{"formula": "an O vacancy in amorphous InGaZnO4 (cooled at 3 K/ps)", "case": "168-atom sample no. 2", "xc": "HISS", "remark": "a learned potential made the glass; not checked against measurements", "depth of the thermodynamic transition level ε(+2/0) below the CBM, using the most stable site for each charge [eV]": -0.08}
{"formula": "amorphous SiO₂ surface with an OH density of 4.1 nm⁻²", "case": "reaction [C4H9O3P]H* + Hf(MeCp)2Me(OMe) → [C4H9O3P]Hf(MeCp)2(OMe)* + CH4 (Hf(MeCp)2Me(OMe) = methoxo(methyl)bis(methylcyclopentadienyl)hafnium) at a full inhibitor layer of butylphosphonic acid (bound by BuPO3H2 + OH* → PC4H10O3* + H2O; 3.4 per nm²), 1.45 nm² cell, gas at 10 Pa", "xc": "transition-state theory on rev-vdW-DF2//r2SCAN+rVV10", "remark": "not checked against measurements; a spectator ligand has slipped on or left its metal; from a constrained structure, not a true saddle; one patch of a glass that a learned potential made; the slab has a lower form; the top may be a constrained point on the way into the layer; with estimated vibrations", "base-10 logarithm of the reverse rate coefficient in s⁻¹ at 250 °C": -11.8}